Simulation summary

1. Fe14CoNi (Cmmm, No. 65), (001) plane strained biaxially by -1.5%: PBE cell parameter a 5.603 Å, lattice parameter b 7.935 Å, unit cell dimension c 8.144 Å, density 8.250 g/cc, ⟨dNN⟩ 2.428 Å, smallest first-neighbour distance of cobalt 2.428 Å